DFT results

When rhombohedral Mg (space group #166) is calculated with r²SCAN, the N(E$_{F}$) is 0.35 per eV per atom.